Au4Co3IrTe8 in R-3m; SevenNet-l3i5 (machine-learned potential); elastic stiffness coefficient c44 6.54 GPa; Poisson's ratio from the Hill-averaged bulk and shear moduli 0.419; polycrystalline longitudinal sound velocity 3.261 km/s; polycrystalline shear wave velocity 1.220 km/s; θD from elastic constants 139.2 K
Al4Co2Cu in R-3m; MACE-MPA-0 (machine-learned potential); elastic stiffness coefficient c44 53.82 GPa; Poisson's ratio from the Hill-averaged bulk and shear moduli 0.294; polycrystalline longitudinal sound velocity 6.670 km/s; polycrystalline shear wave velocity 3.601 km/s; θD from elastic constants 507.6 K
Sc8Se3Si4Te in R-3m; DFT (PBEsol); elastic stiffness coefficient c44 65.94 GPa; Poisson's ratio from the Hill-averaged bulk and shear moduli 0.276; polycrystalline longitudinal sound velocity 5.656 km/s; polycrystalline shear wave velocity 3.145 km/s; θD from elastic constants 381.7 K
GaAl5P5As in P3m1; PET-OMAD-S (machine-learned potential); elastic stiffness coefficient c44 37.43 GPa; Poisson's ratio from the Hill-averaged bulk and shear moduli 0.274; Vickers hardness HV from an empirical formula 6.390 GPa; polycrystalline longitudinal sound velocity 6.856 km/s; polycrystalline shear wave velocity 3.827 km/s; θD from elastic constants 461.2 K
CaMgPd2Si2 in P-3m1; PET-OMAD-S (machine-learned potential); elastic stiffness coefficient c44 34.88 GPa; Poisson's ratio from the Hill-averaged bulk and shear moduli 0.270; polycrystalline longitudinal sound velocity 5.356 km/s; polycrystalline shear wave velocity 3.005 km/s; θD from elastic constants 381.4 K
MnCN2 in P63/mmc; hybrid DFT (HSE06) (remark: not the ground state); elastic stiffness coefficient c44 13.14 GPa; largest local magnetic moment (spin contribution) 4.485 μB; Poisson's ratio from the Hill-averaged bulk and shear moduli 0.361
TaCu2Al5 in I4/mmm; MACE-MPA-0 (machine-learned potential); elastic stiffness coefficient c44 76.73 GPa; Poisson's ratio from the Hill-averaged bulk and shear moduli 0.302; polycrystalline longitudinal sound velocity 6.012 km/s; polycrystalline shear wave velocity 3.204 km/s; θD from elastic constants 437.8 K
Pb2AlNbO6 in Fm-3m; DFT (r2SCAN); elastic stiffness coefficient c44 116.4 GPa; Poisson's ratio from the Hill-averaged bulk and shear moduli 0.277; polycrystalline longitudinal sound velocity 6.098 km/s; polycrystalline shear wave velocity 3.389 km/s; θD from elastic constants 489.8 K
Al2Co4NiRu in R-3m; PET-OMat-S (machine-learned potential); elastic stiffness coefficient c44 48.47 GPa; Poisson's ratio from the Hill-averaged bulk and shear moduli 0.369; polycrystalline longitudinal sound velocity 5.711 km/s; polycrystalline shear wave velocity 2.600 km/s; θD from elastic constants 382.4 K
Ag5Al2 in I4/mmm; PET-OMat-S (machine-learned potential); elastic stiffness coefficient c44 52.74 GPa; Poisson's ratio from the Hill-averaged bulk and shear moduli 0.401
CGe13Si2 in P3m1; PET-OMAD-S (machine-learned potential); elastic stiffness coefficient c44 37.21 GPa; Poisson's ratio from the Hill-averaged bulk and shear moduli 0.256; Vickers hardness HV from an empirical formula 6.401 GPa; polycrystalline longitudinal sound velocity 5.080 km/s; polycrystalline shear wave velocity 2.908 km/s; θD from elastic constants 348.9 K
Hf3Sn2 in P4/mbm; SevenNet-l3i5 (machine-learned potential); elastic stiffness coefficient c44 56.84 GPa; Poisson's ratio from the Hill-averaged bulk and shear moduli 0.374; polycrystalline longitudinal sound velocity 3.738 km/s; polycrystalline shear wave velocity 1.674 km/s; θD from elastic constants 200.1 K
H2O6P2Zr in P-3m1; SevenNet-0+D3(BJ) (machine-learned potential); elastic stiffness coefficient c44 23.48 GPa; Poisson's ratio from the Hill-averaged bulk and shear moduli 0.216
Pb2Si13Sn in P-42m; SG4; elastic stiffness coefficient c44 52.13 GPa; Poisson's ratio from the Hill-averaged bulk and shear moduli 0.269; polycrystalline longitudinal sound velocity 5.714 km/s; polycrystalline shear wave velocity 3.214 km/s; θD from elastic constants 376.9 K
ZnGaSbS in R3m; PET-OMat-S (machine-learned potential); elastic stiffness coefficient c44 25.68 GPa; Poisson's ratio from the Hill-averaged bulk and shear moduli 0.257; polycrystalline longitudinal sound velocity 4.286 km/s; polycrystalline shear wave velocity 2.450 km/s; θD from elastic constants 275.8 K
Hg3Te4Zn in R3m; GAM; elastic stiffness coefficient c44 11.34 GPa; Poisson's ratio from the Hill-averaged bulk and shear moduli 0.304; polycrystalline longitudinal sound velocity 2.614 km/s; polycrystalline shear wave velocity 1.386 km/s; θD from elastic constants 137.8 K
Sr2SI2 in P-3m1; PET-OMat-S+D3(BJ) (machine-learned potential); elastic stiffness coefficient c44 7.72 GPa; Poisson's ratio from the Hill-averaged bulk and shear moduli 0.273
Ti2Mn2Ni2GaAl in P-4m2; DFT (PBEsol); elastic stiffness coefficient c44 106.5 GPa; Poisson's ratio from the Hill-averaged bulk and shear moduli 0.285; polycrystalline longitudinal sound velocity 6.693 km/s; polycrystalline shear wave velocity 3.673 km/s; θD from elastic constants 529.2 K
GePdTi in P-6m2; PET-OMat-S (machine-learned potential); elastic stiffness coefficient c44 50.26 GPa; Poisson's ratio from the Hill-averaged bulk and shear moduli 0.317; polycrystalline longitudinal sound velocity 5.194 km/s; polycrystalline shear wave velocity 2.687 km/s; θD from elastic constants 358.2 K
O12Sc6U in R-3; MACE-MPA-0+D3(BJ) (machine-learned potential); elastic stiffness coefficient c44 79.37 GPa; Poisson's ratio from the Hill-averaged bulk and shear moduli 0.316; polycrystalline longitudinal sound velocity 6.981 km/s; polycrystalline shear wave velocity 3.623 km/s; θD from elastic constants 528.2 K
C2HfSi in P3m1; PET-OMat-S (machine-learned potential); elastic stiffness coefficient c44 12.41 GPa; Poisson's ratio from the Hill-averaged bulk and shear moduli 0.380
AlNbPt in P-62m; PET-OMAD-S (machine-learned potential); elastic stiffness coefficient c44 94.57 GPa; Poisson's ratio from the Hill-averaged bulk and shear moduli 0.341; polycrystalline longitudinal sound velocity 4.978 km/s; polycrystalline shear wave velocity 2.443 km/s; θD from elastic constants 326.3 K
AgAu3In3Ni3 in P3m1; SevenNet-l3i5 (machine-learned potential); elastic stiffness coefficient c44 18.92 GPa; Poisson's ratio from the Hill-averaged bulk and shear moduli 0.416; polycrystalline longitudinal sound velocity 3.313 km/s; polycrystalline shear wave velocity 1.259 km/s; θD from elastic constants 161.2 K
Cu2MnPt2 in R-3m; PET-OMat-S (machine-learned potential) (remark: not the ground state); elastic stiffness coefficient c44 56.24 GPa; Poisson's ratio from the Hill-averaged bulk and shear moduli 0.312; polycrystalline longitudinal sound velocity 4.306 km/s; polycrystalline shear wave velocity 2.251 km/s; θD from elastic constants 311.3 K
CaIn4Pt6Sr in P6/mmm; hybrid DFT (HSE06); elastic stiffness coefficient c44 53.27 GPa; Poisson's ratio from the Hill-averaged bulk and shear moduli 0.289; polycrystalline longitudinal sound velocity 4.099 km/s; polycrystalline shear wave velocity 2.233 km/s; θD from elastic constants 270.1 K
Bi2GeMg in P4/mmm; PET-OMat-S (machine-learned potential); elastic stiffness coefficient c44 4.67 GPa; Poisson's ratio from the Hill-averaged bulk and shear moduli 0.428; polycrystalline longitudinal sound velocity 2.665 km/s; polycrystalline shear wave velocity 0.943 km/s; θD from elastic constants 106.7 K
AlCrN2Ti4 in P-6m2; MACE-MPA-0 (machine-learned potential); elastic stiffness coefficient c44 90.06 GPa; Poisson's ratio from the Hill-averaged bulk and shear moduli 0.250; polycrystalline longitudinal sound velocity 7.575 km/s; polycrystalline shear wave velocity 4.375 km/s; θD from elastic constants 617.4 K
La5PSb4 in I4/mmm; PET-OMat-S (machine-learned potential); elastic stiffness coefficient c44 17.67 GPa; Poisson's ratio from the Hill-averaged bulk and shear moduli 0.274; polycrystalline longitudinal sound velocity 3.899 km/s; polycrystalline shear wave velocity 2.174 km/s; θD from elastic constants 223.2 K
ZrGaMg2 in I4/mmm; PET-OMAD-S (machine-learned potential); elastic stiffness coefficient c44 18.71 GPa; Poisson's ratio from the Hill-averaged bulk and shear moduli 0.365
CdF6Ir in R-3; SevenNet-0 (machine-learned potential); elastic stiffness coefficient c44 20.31 GPa; Poisson's ratio from the Hill-averaged bulk and shear moduli 0.203; polycrystalline longitudinal sound velocity 2.418 km/s; polycrystalline shear wave velocity 1.477 km/s; θD from elastic constants 194.5 K
Ag6Cu in R-3; GFN1-xTB (tight binding); elastic stiffness coefficient c44 15.88 GPa; Poisson's ratio from the Hill-averaged bulk and shear moduli 0.421; polycrystalline longitudinal sound velocity 3.795 km/s; polycrystalline shear wave velocity 1.405 km/s; θD from elastic constants 180.2 K
Al5CuMn4 in P4/mmm; PET-OMat-S (machine-learned potential); elastic stiffness coefficient c44 110.0 GPa; Poisson's ratio from the Hill-averaged bulk and shear moduli 0.261; polycrystalline longitudinal sound velocity 6.784 km/s; polycrystalline shear wave velocity 3.859 km/s; θD from elastic constants 539.5 K